Calculated properties

Crystal; Space group; System; Method; Remark; Formation enthalpy [eV per atom]
triclinic SnZrHf2S8; P-1, #2; P-1 order; N12; doubtful: it includes the strain energy of another functional's geometry; -1.15
monoclinic ordered InSn0.5Ge0.5Te2; P2/m, #10; -; SOGGA; -; -0.21